Formula  Functional  Remark  n-type barrier height [eV]  p-type barrier height [eV]
P-3m1 Ta2C(01-11) on Fd-3m C(100)  r2SCAN+rVV10 with HSE06 band edges  this method failed a lab check: a barrier's change between two metals on one substrate  4.18  1.13
rock-salt LiF(100) with a fcc Pd(100) overlayer  r2SCAN+rVV10 with HSE06 band edges  this method failed a lab check: a barrier's change between two metals on one substrate  6.27  5.58